Calculated properties

r2SCAN meta-GGA gives monoclinic Al2Sc3N5 (space group #12) a V/N of 10.3 Å³/atom.